MACE-MPA-0 (machine-learned potential) predicts that BaSrBiSb$_5$ [P4/mmm, no. 123] (remark: doubtful: the cell and its end members may not have kept one structure) has a ΔH$_{mix}$ relative to BaSrBi$_6$ (P4/mmm) and BaSrSb$_6$ (P4/mmm) of -0.092 meV/atom.